First-principles data

Task: estimate the ωB97X-D3(BJ) result for gaseous HfCl4(AsH3)⁻ (doublet, anion of: (arsine)tetrachlorohafnium).
Answer: distance from the Hf centre to the nearest ligand Cl atom 2.419 angstrom, largest Hf–Cl separation between centre and ligand 2.442 angstrom, interatomic distance d(Hf-As) 2.743 angstrom, smallest As–Hf–Cl valence angle 80 deg, θ<sub>max</sub>(As–Hf–Cl) 157 deg and Cl-Hf-Cl bond angle (min.) 95 deg